Calculated properties

| Crystal | System | Method | Remark | Result |
|---|---|---|---|---|
| amorphous InGaZnO4 with a low mass density of 5.53 g cm⁻³ | 10 non-hydroxyl O atoms (those within 4 Å of the defect) at interstitial H (charge -1; as a hydroxyl; nearest metals Zn at 2.3 Å, In at 2.5 Å, In at 2.6 Å, In at 3.0 Å and Ga at 3.5 Å) | DFT-r2SCAN | not checked against measurements; a learned potential made the glass; metals trap two of the electrons, and in HSE06 such forms are almost never as stable as charge +1; includes a lasting rearrangement of the glass; without the cell's charged background, about 0.2 eV higher per unit of positive charge | mean O 1s binding energy shift in the initial-state approximation, relative to the same atoms without the defect -0.26 eV |
| amorphous In-Zn mixed oxide with a molar In-to-Zn ratio of 1:3 | 19 O atoms (those within 4 Å of the defect) at an O vacancy holding one H (charge -1; as H on metal; the missing O was bonded to 4 Zn; nearest metals Zn at 1.3 Å, Zn at 1.7 Å, Zn at 1.7 Å, Zn at 2.8 Å and In at 3.3 Å) | DFT-r2SCAN | not checked against measurements; a learned potential made the glass; it may ionize in a larger cell; metals trap two of the electrons, and in HSE06 such forms are almost never as stable as charge +1; includes a lasting rearrangement of the glass; without the cell's charged background, about 0.2 eV higher per unit of positive charge | mean O 1s binding energy shift in the initial-state approximation, relative to the same atoms without the defect -0.07 eV |
| Al2O3/SiO2 (IL)/Si(001) | model's 2 O atoms bonded to two Al and one Si in the amorphous SiO2 on the channel's lower face in a stack | PBEsol on HSE06 geometries | atoms' shifts narrowly missed their lab check; one small model of the interface; includes this model's interface dipole | average initial-state O 1s BE shift vs. the mean BE inside a-SiO2 on the channel's top face 0.26 eV; lowest initial-state O 1s chemical shift referenced to the average binding energy in the interior of the amorphous SiO2 on the upper channel surface 0.19 eV; upper end of the range of initial-state oxygen 1s XPS shifts from the mean peak position inside the amorphous SiO2 covering the channel's top face 0.33 eV |
| amorphous InGaZnO_x (In/Ga/Zn molar ratio 2/2/1) | 12 non-hydroxyl O atoms (those within 4 Å of the defect) at interstitial H (charge +1; as a hydroxyl; nearest metals Zn at 2.4 Å, Zn at 2.4 Å, In at 2.7 Å, In at 3.4 Å and Ga at 3.5 Å) | DFT-r2SCAN | not checked against measurements; a learned potential made the glass; without the cell's charged background, about 0.2 eV higher per unit of positive charge | mean O 1s binding energy shift in the initial-state approximation, relative to the same atoms without the defect 0.11 eV |